Compound & System & Theory & Remark & C_Q(¹¹⁵In) [MHz] \\
\hline
low-density amorphous InGaZnO$_4$ (5.24 g/cm³) & In atom (bonded to 5 O; 3.83 Å from the defect) at an O vacancy holding one H (charge -1; as H on metal; the missing O was bonded to 2 Ga and 1 Zn; nearest metals Ga at 1.4 Å, Ga at 1.4 Å, Zn at 1.9 Å, Ga at 3.8 Å and In at 3.8 Å) & HSE06 on r2SCAN geometries & such values missed their lab check, which had only other elements; a learned potential made the glass; metals trap two of the electrons, and in HSE06 such forms are almost never as stable as charge +1 & 272 \\